Simulation summary

Crystal, System, Method, Remark, Average length of the stretching bonds [Å]
"hydroxylated monoclinic HfO2(-111), with 2.3 terminal OH and 2.3 bridging OH per nm²", "band of the O-H stretch of OH bonded to two Hf (one mode per cell) at the reacting site after the step OH* + CF3COOH → O2CCF3* + H2O, 1.3 nm² cell", rev-vdW-DF2, the product may have lower forms, 0.973